Computed values

| Formula | Space group | Case | Method | Remark | Result |
|---|---|---|---|---|---|
| orthorhombic Ho<sub>3</sub>HgN | No. 63 | - | DFT (r2SCAN) | 4f levels left out | average F binding energy at interstitial sites 5.21 eV atom⁻¹; volume expansion upon F insertion 6.5 %; fluorine uptake in atoms per formula unit 1; decomposition energy after filling with fluorine (negative if stable) 167 meV/atom; average binding energy of inserted F 5.21 eV |
| Ba3Ca3GaBi2 | P-62m | element: F | r2SCAN+rVV10 | - | average F binding energy at interstitial sites 5.78 eV atom⁻¹; volume expansion upon F insertion 0.4 %; fluorine uptake in atoms per formula unit 3; decomposition energy after filling with fluorine (negative if stable) 150 meV/atom |
| monoclinic Ac<sub>5</sub>SbSe<sub>4</sub> | No. 12 | - | r2SCAN+rVV10 | - | average F binding energy at interstitial sites 5.50 eV atom⁻¹; volume expansion upon F insertion 4.0 %; decomposition energy after filling with fluorine (negative if stable) 93 meV/atom; average binding energy of inserted F 5.50 eV; unsigned volume change on fluorine uptake, per atom taken up 6.6 Å^3; fluorine uptake in atoms per formula unit 2 |